DFT results

Formula	Space group	Theory	Volume per atom [Å3/atom]
tetragonal NiCoZr₄	No. 97	optB88-vdW	18.2